{"compound": "wz-ZnO alloyed with S at an anion fraction of 8.33%", "system": "fully relaxed Zn48O44S4 supercell", "method": "r²SCAN+rVV10", "remark": "not checked against measurements", "static permittivity perpendicular to c (at fixed strain)": 8.93, "static permittivity along c (at fixed strain)": 9.86}
{"compound": "wurtzite ZnS containing 41.7 at.% cadmium relative to total cations", "system": "σ = 0, single SQS configuration, Zn28Cd20S48", "method": "HSE06", "remark": "not checked against measurements", "static permittivity perpendicular to c (at fixed strain)": 8.43, "static permittivity along c (at fixed strain)": 8.96, "optical permittivity perpendicular to c": 5.10, "optical permittivity along c": 5.20}
{"compound": "w-AlN with 25% of the cation sites occupied by Mg and 25% by Hf (dopants in fully substituted c-axis columns)", "system": "fully relaxed Al24Mg12Hf12N48 supercell", "method": "PBEsol", "static permittivity perpendicular to c (at fixed strain)": 9.59, "static permittivity along c (at fixed strain)": 17.69}
{"compound": "Be/Ge co-substituted wurtzite GaN with cation-site fractions of 4.17% Be and 4.17% Ge", "system": "σ = 0, single SQS configuration, Ga44Be2Ge2N48", "method": "LDA", "remark": "not checked against measurements", "static permittivity perpendicular to c (at fixed strain)": 9.78, "static permittivity along c (at fixed strain)": 10.79}
{"compound": "Ga-doped wurtzite ZnO with Ga on 12.5% of cation sites and charge-compensating vacancies on 6.25% of cation sites", "system": "σ = 0, single SQS configuration, Zn39Ga6O48", "method": "PBEsol", "remark": "not checked against measurements", "static permittivity perpendicular to c (at fixed strain)": 9.58, "static permittivity along c (at fixed strain)": 10.85}